a collision-limit estimate on CCSD(T)//PBE0-D3(BJ) gives the gas-phase reaction ZrCl(OiPr)3 → ZrCl(OiPr)2 + OiPr (remark: not checked against measurements) a log10 of the upper limit to the high-pressure-limit rate constant (s⁻¹) at 200 °C of -34.4, a log10 of the upper limit to the high-pressure-limit rate constant (s⁻¹) at 300 °C of -24.8 and a log10 of the upper limit to the high-pressure-limit rate constant (s⁻¹) at 400 °C of -18.1.
r²SCAN predicts that Re on Si's site in beta-Si3N4 [P63/m] (net spin 0 μB at charge -3 and 1 μB at charge -4) (remark: one charge is never the lowest (negative U); an unsure charge correction; such energies were too low in their lab check) has a vertical absorption energy for exciting an electron from the defect at charge -4 to the conduction band of 1.39 eV and a vertical transition energy for radiative hole capture, initial charge state -4 of 3.60 eV.
HSE06 (partly with r2SCAN force constants) + T-matrix and Boltzmann transport gives interstitial F in wurtzite ZnO [P63mc] (charge -1, no free-carrier scattering, averaged over directions) (remark: the same calculation in r2SCAN missed its lab check on dopants that give free carriers; the defect's scattering is probably a little low) a concentration of defects at which the phonon thermal conductivity at 300 K falls by 10% of 3.7e+19 per cm³ and a concentration of defects at which the phonon thermal conductivity at 300 K falls by 50% of 4.7e+20 per cm³.
transition-state theory on PBEsol predicts that a single Rh adatom at a B step (with a triangular microfacet), with W in every second site of its edge, of Rh(111) (remark: the same calculation in r2SCAN+rVV10 missed its lab check on barriers; the added element's arrangement is assumed) has a hopping rate per path for step descent at 25 °C of 2e+06 s⁻¹, a hopping rate per path for step descent at 100 °C of 3.2e+07 s⁻¹, a hopping rate per path for step descent at 250 °C of 7.5e+08 s⁻¹ and a hopping rate per path for step descent at 400 °C of 4.3e+09 s⁻¹.
rev-vdW-DF2//r2SCAN+rVV10 gives LaCp3 adsorbed on α-cristobalite SiO2(101) with 4.9 single silanols per nm² (intact molecule, surface coverage 0.61 nm^-2) (remark: the same calculation in r2SCAN+rVV10 missed its lab check) an E_slab+ads − E_slab − E_ads,free of -1.41 eV.
r2SCAN + Boltzmann transport with a constant mean free path gives ZrIn2 [I41/amd] (r2SCAN structure) (remark: this method missed its lab check; a component's sign depends on the scattering that is assumed) an ordinary Hall coefficient R0 at 295 K in a weak field parallel to a (negative for electron-like carriers) of 2.56 ×10⁻¹⁰ m³/C, a weak-field ordinary Hall constant at 295 K for a c-axis field (positive if hole-like) of 2.60 ×10⁻¹⁰ m³/C and a 295 K ordinary Hall coeff. (low field, avg. over directions, − for electrons, + for holes) of 2.57 ×10⁻¹⁰ m³/C.
RPBE//rev-vdW-DF2 gives atomic O adlayer on Si-terminated NiSi2(111) (cell cross-section 1.15 nm^2) (remark: not checked against measurements; the surface itself rearranges; lies above a mixture of thinner and denser layers in rev-vdW-DF2; may be far too high, as forms that rebuild the surface were set aside) an E_f per adsorbate at 10.4 nm⁻² (average, referenced to O2(g)) of -2.43 eV.
optB88-vdW on rev-vdW-DF2 geometries predicts that an ordered monolayer of the aminosilane C15H35NSi (O-H* + R-SiMe2(NMe2) → O-SiMe2R* + HNMe2, R = undecyl) on hydroxylated α-Al2O3(0001), with 15.3 bridging OH per nm² (2.56 molecules per nm², 2 per cell) (remark: this kind of calculation missed its lab check; such changes were mostly too negative) has a Φ_coated − Φ_uncoated (step in E_vac at zero band bending) of 0.27 eV.
PBE0-D3(BJ)/SMD//B3LYP-D4 gives the aqueous cleavage of the Si-N bond of Si(CH3)3-NHSiH3 (a cluster model of SiCN) by F⁻ (3 further explicit waters, etchant at 1 mol/L, direct path with no adduct) (remark: this method missed its lab check) a Gibbs free energy of the reactant complex relative to the separated reactants at 25 °C of 31.1 kJ mol⁻¹, a free-energy barrier from the separated reactants for Si–F bond formation and Si–N bond cleavage with hydrogen transfer at 25 °C of 105.8 kJ mol⁻¹ and a ΔG(separated reactants → product complex) at 25 °C of 63.2 kJ mol⁻¹.
HSE gives wz-AlN:Zn,Hf with 4.17% Zn and 4.17% Hf as percentages of all cation sites (fully relaxed, single Al44Zn2Hf2N48 SQS, single domain) (remark: not checked against measurements) a piezoelectric modulus e33 of 1.66 C/m2, a piezoelectric modulus e31 of -0.62 C/m2, a piezoelectric modulus e15 of -0.32 C/m2 and a clamped-film piezoelectric coefficient e31,f of -1.17 C/m2.
HSE06 + Boltzmann transport with a constant mean free path predicts that LaPd2Al2 intermetallic [P4/nmm] (r2SCAN-relaxed structure) (remark: the same calculation in r2SCAN missed its lab check; the mean Hall coefficient's sign depends on the scattering that is assumed; so anisotropic that a polycrystal's value can lie far from the mean) has an ordinary Hall coefficient R0 at 295 K in a weak field parallel to a (negative for electron-like carriers) of -0.875 ×10⁻¹⁰ m³/C, a weak-field ordinary Hall constant at 295 K for a c-axis field (positive if hole-like) of 0.756 ×10⁻¹⁰ m³/C and a 295 K ordinary Hall coeff. (low field, avg. over directions, − for electrons, + for holes) of -0.332 ×10⁻¹⁰ m³/C.
optB88-vdW//rev-vdW-DF2 predicts that the dissociation of adsorbed CHCNH2 into adsorbed CCNH2 and H on Co(0001) (remark: the same calculation in rev-vdW-DF2 missed its lab check) has a reaction barrier measured from the adsorbed reactant of 0.93 eV and a TS energy vs. gas-phase reactant of -2.05 eV.
optB88-vdW//rev-vdW-DF2 predicts that Zr4Al3 intermetallic [P6/mmm] has a ΔHf(298 K), harmonic approximation of -0.464 eV per atom.
r2SCAN-D4//ωB97X-D3(BJ) gives the gas-phase dissociative ionization e⁻ + GeH2Ph → GeH2⁺ (as loosely held pieces) + Ph + 2 e⁻ (remark: not checked against measurements) a reaction threshold energy from thermochemistry at 0 K of 11.57 eV.
r2SCAN+rVV10 on rev-vdW-DF2 geometries gives an ordered monolayer of the sulfonic acid C12H26O3S (R-SO3H → RSO3* + H*, R = dodecyl, H* on a surface anion) on pristine m-HfO2(001) (packing density 2.53 molecules/nm², 2 per supercell) (remark: this kind of calculation missed its lab check; such changes were mostly too negative; includes a rearrangement of the surface) a Φ_coated − Φ_uncoated (step in E_vac at zero band bending) of -1.32 eV.
rev-vdW-DF2 predicts that the reaction Ni(iPr-amd)* → Ni* + iPr-amd* on Ni/Si-terminated NiSi(111) (iPr-amd: N,N'-diisopropylacetamidinate) (remark: this method missed its lab check; DFT didn't follow the whole path) has a reaction barrier measured from the adsorbed reactant of 1.21 eV.